Simulation summary

1. Al(CH$_{3}$)ClF* on γ-TiAl(110) with Al termination: RPBE//rev-vdW-DF2 (remark: the same calculation in rev-vdW-DF2 missed its lab check) energy of adsorption (negative = exothermic) -1.12 eV, formation energy (reference states: Al(s), CH$_{4}$(g), HCl(g), HF(g), H$_{2}$(g)) -2.77 eV